Simulation summary

compound	space group	theory	remark	ΔE_f [eV per atom]
Sc4BiSb3Te4	I4mm, No. 107	hybrid DFT (HSE06)	-	-0.91
Ba3BeN2O	P4/mmm	DFT (r2SCAN)	-	-1.44
potassium hexafluoroantimonate (KSbF6)	R-3, No. 148	optB88-vdW	-	-2.70
Rb3Cr3TeS5	Cm, No. 8	hybrid DFT (HSE06)	-	-1.06
LaCo2Ag	P4/mmm, No. 123	MACE-MPA-0 (machine-learned potential)	-	0.25
YCuS2	R-3m, No. 166	RPA@r2SCAN	-	-1.63
RhNiCu2	Pmm2, No. 25	DFT (LDA)	doubtful	0.07
NbVS3Te	P3m1, No. 156	optB88-vdW	doubtful: it includes the strain energy of another functional's geometry	-1.03
BaSrCdSb2	Cm, No. 8	DFT-PBEsol	-	-0.87
B2PN	I-42d, No. 122	DFT-PBEsol	-	-0.52
Al2BiSe	R-3m, No. 166	rev-vdW-DF2	-	-0.13
Ba2Zn2Al	Immm, No. 71	DFT-PBEsol	-	-0.20